Computed values

1. ZrSnF6 (P2/c), S on F's site, site 4g at 0.24 0.31 0.42: HSE06 (remark: further charges may be stable) transition level above valence band (+3/+1) 1.44 eV, transition level below conduction band (+3/+1) 3.58 eV, transition level above valence band (+1/0) 1.78 eV, transition level below conduction band (+1/0) 3.25 eV, transition level above valence band (0/-1) 1.92 eV, transition level below conduction band (0/-1) 3.11 eV
2. Mg3BiN (Pm-3m), Bi vacancy: r2SCAN with HSE06 band edges transition level above valence band (+3/+2) 0.03 eV, transition level below conduction band (+3/+2) 1.23 eV, transition level above valence band (+2/+1) 0.43 eV, transition level below conduction band (+2/+1) 0.83 eV, transition level above valence band (+1/0) 1.26 eV, transition level below conduction band (+1/0) 0.00 eV
3. wurtzite GaN (P63mc), C on Ga's site: r²SCAN transition level above valence band (+2/+1) -0.27 eV
4. alpha-lanthanum metaborate, V(O), 8f (0.11, 0.11, 0.72): HSE06 (remark: further charges may be stable) transition level above valence band (+2/0) 3.93 eV, transition level below conduction band (+2/0) 3.47 eV